compound, case, method, remark, stable charge with the Fermi level at the VBM of Ge [e], stable charge with the Fermi level at the CBM of Ge [e]
Ge vacancy near the GeO₂/Ge(001) interface, "Δz = 3.5 Å into Ge from interface 1, site with coordination 4 (all Ge)", TASK, one site in one model; shallow levels aren't counted; a nearby site is lower; a lower state of another sort isn't counted, -1, -3